We ran DFT (PBEsol) on a 2D form of ordered Mg0.5Cd0.5I2 and found that its ionization potential is 6.28 eV. We ran PBE0@PBE on the (001) surface of cotunnite-type ZrO2 (space group Pnma) (9.7 Å film) and found that its ionization potential is 9.06 eV. We ran HSE06@PBE on the (11-20) Ga2AlP2As surface (space group P3m1) (3.9 Å film) and found that its ionization potential is 6.08 eV. When a 2D form of InGa2Te3 is calculated with DFT (PBE), the ionization potential is 5.30 eV.